DFT results

## Hf_Ti defect 1.0 Å beneath the Si-terminated (111) surface of C54-TiSi2, lattice parameters a < b < c
rev-vdW-DF2 results
remark: the clean surface is partly reconstructed
distance from Hf to the nearest Ti: 3.14 Å